Relaxed structures from a DFT study of interstitial H in amorphous In-Sn oxide (In:Sn = 1:1)

They can include metastable forms and reference structures, such as a clean host or a free molecule. Learned potentials proposed many of the starting structures, and made any amorphous part.

A periodic cell (HIn28O98Sn28, charge -1), relaxed in r2SCAN:
155
Lattice="12.6706 0 0 0 12.6706 0 0 0 12.6706" pbc="T T T"
Sn 12.381 1.356 0.146
O 1.621 1.84 0.196
O 4.02 3.714 0.237
O 8.659 4.01 0.229
In 12.56 6.668 0.161
In 1.902 3.912 0.325
O 11.184 10.03 0.332
In 0.657 10.323 0.341
O 8.98 11.455 0.316
O 6.777 0.978 0.409
O 10.636 2.234 0.448
Sn 3.023 7.651 0.507
In 8.675 1.761 0.612
O 2.276 11.569 0.651
O 12.568 4.582 0.753
O 6.274 9.486 0.787
O 1.124 8.246 0.851
O 4.841 11.825 0.928
In 7.003 11.561 1.04
In 4.806 1.582 1.074
Sn 6.514 7.499 1.13
In 9.886 7.99 1.303
O 6.35 5.39 1.383
O 11.988 12.607 1.534
O 3.563 9.293 1.718
Sn 10.433 11.314 1.814
Sn 4.55 4.698 1.931
O 3.448 6.401 2.016
O 8.251 6.911 1.966
O 11.617 7.35 1.978
Sn 8.192 4.67 2.121
O 12.517 2.406 2.285
Sn 3.367 11.529 2.338
O 9.565 0.46 2.357
O 8.155 2.677 2.485
O 2.478 3.955 2.523
O 0.494 10.249 2.468
O 3.413 0.858 2.554
O 5.376 2.983 2.556
O 9.591 9.688 2.582
Sn 12.329 4.322 2.855
O 10.367 4.692 3.018
In 0.503 8.208 3.041
O 7.054 12.475 2.992
O 0.684 6.026 3.135
O 5.813 7.717 3.053
Sn 11.476 1.03 3.349
O 4.999 10.657 3.345
Sn 4.211 8.781 3.582
In 2.144 2.14 3.761
O 11.135 11.642 3.831
Sn 2.506 5.751 3.878
Sn 8.387 1.234 3.954
O 4.435 5.185 4.011
O 7.75 5.199 4.003
O 2.498 7.845 4.002
O 0.674 0.595 4.103
O 2.531 10.976 4.173
Sn 0.468 11.232 4.217
In 7.47 7.349 4.302
O 0.637 3.603 4.549
Sn 6.593 11.18 4.462
O 10.204 1.849 4.598
In 5.488 3.433 4.611
O 7.679 9.541 4.591
In 9.873 9.453 4.624
O 9.53 7.382 4.664
O 12.279 9.239 4.734
In 9.775 5.333 4.942
O 3.676 2.462 5.193
O 7.341 2.482 5.157
O 8.02 12.368 5.419
O 4.726 9.22 5.501
O 1.748 5.891 5.75
O 5.45 11.881 5.97
O 0.313 11.483 6.241
O 6.845 7.265 6.305
In 3.461 10.828 6.258
O 11.196 4.908 6.415
O 5.661 4.027 6.596
In 0.537 4.282 6.618
O 8.574 4.87 6.637
O 1.866 9.242 6.594
O 10.392 9.755 6.569
Sn 12.474 9.57 6.737
O 3.031 0.071 6.896
In 4.198 1.762 7.09
Sn 7.499 3.138 7.115
Sn 2.043 7.322 7.218
Sn 5.539 8.544 7.219
O 4.053 7.103 7.262
Sn 7.013 12.327 7.259
O 6.336 1.538 7.508
O 1.131 2.447 7.498
In 1.13 0.323 7.609
O 6.953 10.196 7.624
O 12.631 7.717 7.683
In 4.245 5.02 7.906
Sn 7.544 6.196 7.902
O 9.427 2.642 7.967
O 8.855 12.345 8.128
Sn 10.257 4.531 8.235
O 2.055 5.475 8.176
O 4.21 9.895 8.172
H 5.84 5.837 8.323
In 9.656 10.444 8.341
O 3.885 3.085 8.625
O 9.421 6.472 8.613
O 11.817 10.079 8.629
O 12.205 4.174 8.701
O 11.925 0.53 8.819
O 7.446 4.302 8.783
O 6.635 7.873 8.852
O 1.521 11.192 8.881
O 6.168 12.27 9.146
O 2.032 8.077 9.288
In 9.871 1.04 9.369
Sn 0.687 2.708 9.531
O 1.789 1.065 9.731
Sn 12.484 8.321 9.679
Sn 2.841 9.888 9.734
Sn 6.531 10.371 9.667
O 8.439 9.906 9.936
Sn 12.473 11.575 9.956
O 4.174 5.55 10.118
In 2.033 5.912 10.232
O 9.834 4.492 10.301
O 10.638 8.538 10.446
O 10.468 11.581 10.393
In 5.623 6.994 10.54
O 5.294 9.139 10.591
In 4.132 3.306 10.715
O 1.96 3.813 10.732
O 0.073 6.628 10.666
In 7.817 3.977 10.837
In 9.37 6.867 10.793
O 3.678 11.358 10.792
In 6.403 0.811 10.918
O 8.552 1.602 10.914
O 6.128 2.89 10.863
O 0.549 9.816 10.892
O 12.05 2.511 11.067
O 7.424 6.111 11.074
O 6.444 11.345 11.534
In 2.477 0.274 11.579
Sn 9.671 10.1 11.562
O 4.285 1.302 11.682
O 0.293 12.348 11.735
O 3.075 9.08 11.752
In 10.796 4.081 12.118
O 8.726 8.465 12.317
Sn 4.71 10.271 12.257
O 2.085 6.031 12.359
O 10.516 6.202 12.428
O 4.967 7.205 12.566

A periodic cell (HIn28O98Sn28, charge -1), relaxed in HSE06:
155
Lattice="12.6706 0 0 0 12.6706 0 0 0 12.6706" pbc="T T T"
Sn 12.383 1.368 0.149
In 12.565 6.666 0.141
O 1.622 1.837 0.232
O 10.584 2.153 0.263
O 3.999 3.718 0.251
In 1.888 3.908 0.306
O 8.655 4.017 0.25
O 11.205 10.062 0.325
In 0.664 10.323 0.349
O 8.976 11.403 0.327
O 6.785 0.974 0.415
Sn 3.024 7.655 0.529
In 8.651 1.795 0.65
O 2.275 11.564 0.658
O 12.579 4.597 0.768
O 1.128 8.245 0.847
O 6.282 9.468 0.79
O 4.848 11.791 0.928
In 7.008 11.557 1.033
In 4.803 1.573 1.067
Sn 6.44 7.498 1.22
In 9.864 8.006 1.328
O 6.314 5.395 1.447
O 11.97 12.615 1.519
O 3.561 9.273 1.759
Sn 10.434 11.325 1.802
Sn 4.513 4.678 1.946
O 8.219 6.93 1.929
O 11.614 7.363 1.93
O 3.435 6.386 2.026
Sn 8.175 4.689 2.124
O 12.374 2.424 2.229
O 9.557 0.467 2.35
Sn 3.375 11.514 2.33
O 3.426 0.838 2.541
O 8.153 2.697 2.507
O 2.438 3.946 2.527
O 0.506 10.242 2.474
O 5.343 2.967 2.555
O 9.647 9.694 2.601
Sn 12.318 4.326 2.846
O 10.373 4.715 3.035
In 0.48 8.209 3.032
O 7.069 12.456 2.988
O 5.783 7.731 3.126
O 0.652 6.032 3.18
Sn 11.463 1.023 3.342
O 4.99 10.655 3.366
Sn 4.175 8.802 3.632
In 2.161 2.126 3.749
O 11.154 11.656 3.815
Sn 2.481 5.754 3.884
O 0.676 0.604 4.043
Sn 8.38 1.234 3.958
O 4.384 5.136 4.013
O 7.775 5.248 3.989
O 2.48 7.832 4.01
O 2.534 10.981 4.165
Sn 0.477 11.243 4.204
In 7.461 7.372 4.347
O 0.604 3.566 4.519
Sn 6.59 11.186 4.459
O 10.192 1.809 4.599
In 5.439 3.385 4.608
In 9.877 9.46 4.644
O 7.69 9.564 4.579
O 9.52 7.403 4.667
O 12.286 9.254 4.732
In 9.763 5.356 4.941
O 7.318 2.489 5.134
O 3.664 2.398 5.193
O 7.991 12.384 5.417
O 4.703 9.221 5.535
O 1.752 5.851 5.773
O 5.457 11.855 5.974
O 0.348 11.494 6.227
O 6.847 7.289 6.332
In 3.461 10.836 6.285
O 11.168 4.889 6.404
O 5.611 3.982 6.585
In 0.498 4.249 6.577
O 8.543 4.874 6.622
O 1.869 9.234 6.594
O 10.416 9.768 6.577
Sn 12.496 9.584 6.726
O 3.045 0.072 6.939
In 4.199 1.773 7.11
Sn 7.471 3.141 7.086
Sn 2.039 7.317 7.224
O 4.042 7.106 7.257
Sn 5.519 8.54 7.255
Sn 7.005 12.309 7.26
O 6.337 1.521 7.477
O 1.145 2.459 7.501
In 1.139 0.339 7.637
O 12.647 7.737 7.681
O 6.9 10.186 7.653
O 9.401 2.638 7.912
In 4.238 5.025 7.919
Sn 7.538 6.181 7.909
O 8.855 12.299 8.098
Sn 10.245 4.502 8.219
O 2.078 5.508 8.213
O 4.181 9.887 8.193
H 5.832 5.825 8.264
In 9.711 10.437 8.369
O 3.907 3.092 8.645
O 9.414 6.418 8.62
O 11.865 10.095 8.618
O 12.197 4.153 8.661
O 11.901 0.529 8.829
O 7.417 4.276 8.759
O 6.625 7.834 8.856
O 1.526 11.231 8.908
O 6.203 12.28 9.159
In 9.831 1.036 9.299
O 2.032 8.113 9.29
Sn 0.733 2.764 9.533
O 1.777 1.095 9.741
Sn 12.514 8.34 9.67
Sn 2.827 9.911 9.744
Sn 6.563 10.391 9.684
O 8.457 9.911 9.935
Sn 12.476 11.592 9.965
O 4.213 5.576 10.131
O 9.836 4.396 10.265
In 2.083 5.953 10.253
O 10.655 8.541 10.386
O 10.482 11.548 10.379
In 5.661 7.001 10.576
O 5.35 9.145 10.601
In 4.16 3.329 10.73
O 2.013 3.846 10.725
O 0.124 6.667 10.667
O 8.519 1.58 10.832
In 7.832 3.963 10.805
In 9.39 6.877 10.783
O 3.669 11.353 10.813
In 6.423 0.824 10.921
O 6.136 2.903 10.93
O 0.564 9.835 10.893
O 7.463 6.09 11.018
O 12.182 2.616 11.119
O 6.447 11.357 11.541
In 2.476 0.288 11.584
Sn 9.706 10.09 11.557
O 4.285 1.307 11.691
O 0.299 12.379 11.726
O 3.121 9.065 11.762
In 10.808 4.063 12.087
Sn 4.736 10.264 12.242
O 8.807 8.458 12.293
O 2.098 6.041 12.37
O 10.552 6.159 12.359
O 4.97 7.203 12.591

A periodic cell (HIn28O98Sn28, charge -1), relaxed in r2SCAN:
155
Lattice="12.6706 0 0 0 12.6706 0 0 0 12.6706" pbc="T T T"
O 5.111 7.212 0.004
Sn 12.362 1.305 0.16
In 12.612 6.651 0.152
O 1.64 1.765 0.313
O 3.995 3.755 0.342
In 1.885 3.875 0.313
O 8.853 3.979 0.338
O 11.087 9.99 0.312
In 0.597 10.299 0.346
O 8.884 11.406 0.367
O 6.794 1.017 0.454
Sn 3.089 7.628 0.498
In 8.673 1.811 0.747
O 2.249 11.518 0.658
O 12.591 4.596 0.78
O 1.188 8.234 0.848
O 6.264 9.623 0.805
O 4.785 11.876 0.899
Sn 6.795 7.669 1.037
In 4.768 1.635 1.053
In 6.934 11.646 1.093
In 10.013 8.033 1.201
O 6.63 5.478 1.375
O 11.972 12.525 1.516
O 3.605 9.287 1.701
Sn 4.835 4.824 1.837
Sn 10.383 11.313 1.795
O 3.428 6.272 1.946
O 11.683 7.356 1.978
O 12.095 2.406 2.108
O 8.419 7.048 2.144
Sn 8.44 4.743 2.187
Sn 3.362 11.531 2.339
O 9.559 0.483 2.386
O 5.414 3.009 2.51
O 0.471 10.202 2.465
O 3.455 0.865 2.611
O 8.205 2.746 2.585
O 2.075 3.893 2.595
O 9.63 9.647 2.589
Sn 12.478 4.257 2.871
O 5.881 7.751 2.948
O 10.482 4.75 3.061
In 0.568 8.18 3.06
O 7.047 12.532 3.054
O 0.654 6.034 3.312
Sn 11.44 1.004 3.386
O 5.032 10.68 3.36
Sn 4.286 8.787 3.562
In 2.151 2.093 3.816
Sn 2.56 5.716 3.825
O 11.121 11.618 3.833
O 4.485 5.1 3.889
O 2.587 7.801 3.945
O 0.67 0.56 3.989
Sn 8.381 1.302 4.019
O 7.931 5.271 4.058
In 7.539 7.42 4.201
O 2.53 10.964 4.162
Sn 0.466 11.197 4.199
Sn 6.615 11.203 4.508
O 0.468 3.344 4.615
In 5.45 3.32 4.579
In 9.99 9.485 4.595
O 7.764 9.604 4.628
O 10.204 1.81 4.683
O 12.312 9.219 4.763
In 9.882 5.299 5
O 7.377 2.666 5.187
O 9.473 7.413 5.224
O 3.661 2.515 5.251
O 4.677 9.18 5.526
O 7.944 12.52 5.468
O 1.897 5.741 5.729
H 6.21 5.492 6.004
O 5.454 11.813 6.028
O 6.71 7.194 6.105
O 0.357 11.485 6.226
O 5.87 4.609 6.314
In 3.437 10.777 6.308
O 11.295 4.86 6.43
O 10.448 10.05 6.469
In 0.632 4.201 6.629
O 1.861 9.172 6.615
Sn 12.468 9.613 6.8
O 2.99 0.033 6.924
O 8.687 5.11 6.856
Sn 7.494 3.378 7.145
Sn 1.974 7.207 7.215
Sn 5.438 8.393 7.245
Sn 6.86 12.663 7.229
O 6.115 1.839 7.326
In 3.744 1.929 7.265
O 3.993 6.95 7.323
Sn 8.501 7.213 7.352
O 1.486 2.407 7.504
O 12.547 7.736 7.636
In 1.077 0.259 7.676
O 6.82 9.961 7.707
O 9.283 2.705 7.964
In 9.126 10.092 8.03
O 8.629 12.19 8.121
Sn 10.347 4.491 8.241
In 5.002 5.253 8.213
O 1.647 5.488 8.223
O 4.159 9.834 8.258
O 4.082 3.389 8.63
O 12.17 3.751 8.586
O 6.353 7.155 8.619
O 9.999 6.459 8.72
O 11.634 9.978 8.687
O 6.89 4.3 8.803
O 11.883 0.501 8.859
O 1.371 11.137 8.881
O 5.976 12.442 9.046
In 9.754 0.868 9.298
O 1.951 8.025 9.276
Sn 0.836 2.711 9.599
Sn 6.369 10.564 9.617
O 1.897 1.058 9.717
Sn 12.315 8.238 9.659
Sn 2.689 9.836 9.754
O 8.272 9.935 9.956
Sn 12.301 11.472 9.98
O 4.264 5.664 10.199
In 2.07 5.961 10.194
O 9.823 4.378 10.294
O 10.37 11.669 10.542
O 8.324 1.649 10.585
O 10.539 8.519 10.641
O 5.498 9.12 10.628
O 2.111 3.843 10.732
In 7.809 3.914 10.683
O 0.018 6.581 10.667
In 5.806 7.037 10.656
In 4.215 3.436 10.756
In 9.447 6.717 10.79
O 3.623 11.301 10.77
In 6.342 0.916 10.949
O 0.513 9.736 10.894
O 7.537 6.04 11.173
O 12.391 2.746 11.272
O 6.125 3.03 11.322
Sn 9.507 10.109 11.539
O 6.351 11.48 11.473
In 2.469 0.244 11.609
O 4.251 1.349 11.655
O 3.176 8.985 11.687
O 0.306 12.334 11.679
In 10.839 4.002 12.131
Sn 4.717 10.272 12.234
O 2.114 6.04 12.311
O 8.524 8.415 12.44
O 10.476 1.848 12.509
O 10.54 6.172 12.477

A periodic cell (HIn28O98Sn28, charge -1), relaxed in HSE06:
155
Lattice="12.6706 0 0 0 12.6706 0 0 0 12.6706" pbc="T T T"
O 5.125 7.212 0.005
In 12.622 6.646 0.15
Sn 12.357 1.317 0.15
O 1.624 1.779 0.302
O 3.997 3.752 0.342
In 1.887 3.877 0.323
O 11.113 10.009 0.309
O 6.818 1.024 0.443
O 8.872 3.998 0.405
In 0.616 10.292 0.359
O 8.897 11.374 0.353
Sn 3.097 7.627 0.51
O 2.253 11.522 0.669
In 8.679 1.842 0.788
O 12.604 4.599 0.793
O 1.203 8.228 0.848
O 6.291 9.607 0.791
O 4.807 11.844 0.907
In 4.779 1.616 1.056
Sn 6.745 7.66 1.1
In 6.959 11.645 1.071
In 9.999 8.062 1.223
O 6.606 5.479 1.438
O 11.958 12.548 1.506
O 3.624 9.276 1.712
Sn 10.388 11.325 1.775
Sn 4.816 4.801 1.851
O 3.442 6.268 1.948
O 11.685 7.381 1.94
O 12.097 2.412 2.126
O 8.391 7.082 2.122
Sn 8.439 4.749 2.224
Sn 3.371 11.529 2.336
O 9.554 0.481 2.38
O 5.395 2.991 2.512
O 0.486 10.203 2.471
O 3.452 0.857 2.592
O 8.195 2.751 2.614
O 2.074 3.894 2.596
O 9.655 9.675 2.592
Sn 12.469 4.261 2.876
O 5.876 7.779 2.997
O 7.061 12.514 3.035
O 10.491 4.762 3.099
In 0.556 8.185 3.052
O 0.648 6.039 3.3
Sn 11.438 0.996 3.371
O 5.017 10.682 3.385
Sn 4.267 8.799 3.582
In 2.138 2.094 3.799
Sn 2.54 5.721 3.824
O 11.142 11.625 3.814
O 4.44 5.061 3.888
O 2.58 7.796 3.924
O 0.664 0.567 3.984
Sn 8.381 1.303 4.022
O 7.96 5.315 4.064
In 7.552 7.457 4.234
O 2.527 10.979 4.151
Sn 0.471 11.204 4.199
Sn 6.612 11.222 4.499
In 5.413 3.293 4.577
O 0.484 3.377 4.616
In 10.005 9.498 4.596
O 7.77 9.645 4.636
O 10.203 1.771 4.673
O 12.321 9.234 4.759
In 9.903 5.391 5.016
O 9.502 7.464 5.108
O 3.645 2.474 5.244
O 7.344 2.67 5.166
O 4.625 9.171 5.544
O 7.905 12.558 5.455
O 1.881 5.761 5.732
H 6.162 5.477 5.977
O 5.47 11.782 6.044
O 6.672 7.209 6.107
O 0.379 11.471 6.225
O 5.833 4.602 6.296
In 3.422 10.778 6.326
O 11.274 4.864 6.455
O 10.457 10.031 6.485
In 0.615 4.214 6.634
O 1.851 9.158 6.62
O 8.658 5.13 6.83
Sn 12.471 9.601 6.794
O 2.985 0.033 6.941
Sn 7.489 3.384 7.1
Sn 6.846 0.003 7.228
Sn 1.966 7.209 7.228
O 6.121 1.841 7.317
In 3.705 1.937 7.262
Sn 5.402 8.395 7.251
O 3.985 6.944 7.362
O 1.468 2.413 7.509
Sn 8.367 7.15 7.472
O 12.557 7.731 7.649
In 1.069 0.262 7.682
O 6.783 9.918 7.736
O 9.261 2.716 7.921
In 9.047 10.01 7.957
O 8.609 12.137 8.07
In 4.979 5.227 8.206
O 1.661 5.499 8.235
Sn 10.329 4.468 8.25
O 4.123 9.815 8.253
O 4.078 3.37 8.635
O 12.169 3.764 8.591
O 6.374 7.147 8.61
O 6.879 4.31 8.744
O 11.736 9.983 8.686
O 11.872 0.478 8.841
O 9.882 6.389 8.773
O 1.416 11.188 8.926
O 6 12.419 9.053
In 9.741 0.799 9.254
O 1.954 8.05 9.288
Sn 0.829 2.734 9.612
Sn 6.416 10.561 9.638
O 1.881 1.09 9.733
Sn 12.373 8.265 9.667
Sn 2.698 9.852 9.77
O 8.312 9.957 9.938
Sn 12.328 11.482 9.984
O 4.283 5.663 10.19
In 2.086 5.971 10.202
O 9.819 4.288 10.293
O 8.312 1.612 10.495
O 10.402 11.66 10.541
In 7.805 3.896 10.595
O 10.58 8.522 10.6
O 5.528 9.115 10.617
O 2.114 3.854 10.735
O 0.06 6.618 10.678
In 5.823 7.026 10.662
In 4.208 3.424 10.762
In 9.447 6.75 10.836
O 3.627 11.294 10.802
In 6.356 0.91 10.944
O 0.552 9.761 10.911
O 7.546 6.012 11.125
O 12.382 2.755 11.276
O 6.132 3.017 11.253
Sn 9.557 10.094 11.519
O 6.357 11.478 11.478
In 2.467 0.251 11.611
O 4.258 1.343 11.675
O 3.219 8.972 11.697
O 0.311 12.361 11.676
In 10.825 4.002 12.132
Sn 4.741 10.26 12.231
O 2.137 6.044 12.314
O 10.573 6.146 12.448
O 8.593 8.414 12.397
O 10.471 1.87 12.537
